Be$_4$SiGe$_3$P$_2$Sb$_2$As$_4$ in P1, #1 / SOGGA11 (remark: doubtful: it includes the strain energy of another functional's geometry) / heat of formation: -0.14 eV per atom
Ag$_3$Y$_4$Ca$_2$ in Amm2, #38 / rMS-RPBEl (remark: doubtful: it includes the strain energy of another functional's geometry) / heat of formation: -0.14 eV per atom
PdPt$_2$CaSr$_3$ in R3m, #160 / r2SCAN meta-GGA / heat of formation: -0.73 eV per atom
Ti3Co2Al3 in P-62m / r2SCAN meta-GGA / heat of formation: -0.45 eV per atom
Ga$_2$AgPd$_8$ in C2/m, #12 / HSE06 hybrid DFT (remark: doubtful: it includes the strain energy of another functional's geometry) / heat of formation: -0.50 eV per atom
Ti$_5$Ge in Cmmm, #65 / PET-MAD-S 1.6 (machine-learned potential) / heat of formation: -0.30 eV per atom
Pt$_3$IrSb$_8$ in R-3, #148 / PET-MAD-S 1.6 (machine-learned potential) / heat of formation: -0.51 eV per atom
Zr$_8$C$_5$N$_3$ in R-3m, #166 / rMS-RPBEl / heat of formation: -1.25 eV per atom
Pb$_4$Co$_{11}$Si in Pm-3m, #221 / DFT-LDA / heat of formation: 0.40 eV per atom
Ni4TeSSe6 in Cm, no. 8 / DFT-LDA (remark: doubtful: it includes the strain energy of another functional's geometry) / heat of formation: -0.27 eV per atom
Au$_5$Ta in C2/m, #12 / MACE-MPA-0 (machine-learned potential) / heat of formation: 0.02 eV per atom
PbO$_2$ (lead dioxide) in I4/m, #87 / rSCAN (remark: doubtful: it includes the strain energy of another functional's geometry) / heat of formation: -1.00 eV per atom; vs experimental value: PbO2 (tetragonal, P42/mnm): formation enthalpy = -277.4 kJ/mol (298 K)
Cu$_4$Co$_2$Al$_3$Ti in Amm2, #38 / DFT (PBEsol) / heat of formation: -0.37 eV per atom
Sc$_4$SbAs$_3$O$_{12}$ in R3m, #160 / MS2 (remark: doubtful: it includes the strain energy of another functional's geometry) / heat of formation: -2.51 eV per atom
Al$_3$Ga$_2$Mg$_2$ in C2/m, #12 / PET-MAD-S 1.6 (machine-learned potential) / heat of formation: -0.05 eV per atom
Bi$_3$Cu$_2$Ag$_2$Sr$_4$As in Imm2, #44 / DFT (PBEsol) / heat of formation: -0.59 eV per atom
Cu$_6$NiCo in P3m1, #156 / HSE06 hybrid DFT (remark: doubtful: it includes the strain energy of another functional's geometry) / heat of formation: 0.03 eV per atom
ZnCa$_3$ in Pnma, #62 / HSE06 hybrid DFT (remark: doubtful: it includes the strain energy of another functional's geometry) / heat of formation: -0.10 eV per atom
ReWMoTaSe$_8$ in Pmm2, #25 / r2SCAN meta-GGA (remark: doubtful: it includes the strain energy of another functional's geometry) / heat of formation: -0.61 eV per atom
Cd$_2$OS in I-42d, #122 / SevenNet-l3i5 (machine-learned potential) / heat of formation: -0.80 eV per atom
Sn$_2$VSe$_6$ in R-3, #148 / r2SCAN+D3(BJ) (remark: not the ground state; doubtful) / heat of formation: -0.49 eV per atom
Pb2SSe in I41/amd / LAK (remark: doubtful: it includes the strain energy of another functional's geometry) / heat of formation: -0.73 eV per atom
MnScSi in Pnma, #62 / MACE-MPA-0 (machine-learned potential) / heat of formation: -0.64 eV per atom
InAlPd$_4$La in I-4m2, #119 / DFT (PBEsol) / heat of formation: -0.75 eV per atom